Compound  Space group  Method  Electrons per atom (filled shells, Pt 5d)  Band centre from the Fermi level (filled shells, Pt 5d) [eV]  Electrons per atom (filled shells, Zn 3d)  Band centre from the Fermi level (filled shells, Zn 3d) [eV]
LaPt$_{2}$TiZn  I-4m2, No. 119  DFT-r2SCAN  9.0  -3.83  10  -7.31